Simulation summary

formula	symmetry	functional	remark	result
Ba2 Ir1 Ni2	R-3m, rhombohedral	r²SCAN+rVV10	-	real part of the dielectric function at 633 nm 0.26; imaginary permittivity ε″ at 633 nm 11
Ba3 Hg2 Rh2	C2/m, monoclinic	r2SCAN	-	worst-axis resistivity scaling figure of merit ρ0 × λ 37.5 ×10⁻¹⁶ Ω m²
B4 Mo2 Nb1	Immm, orthorhombic	r2SCAN	metallic, and in good metals electrons carry most of the heat	ratio of bulk modulus to shear modulus 1.46; longitudinal sound velocity vL 8.72 km s⁻¹; transverse wave speed cT 5.22 km s⁻¹; mean acoustic wave velocity 5.77 km s⁻¹; ΘD 802 K; minimum lattice contribution to the thermal conductivity 2.3 W/mK
Rb4BiH	Cmcm	r²SCAN+rVV10	-	effective mass of electrons 0.29 mₑ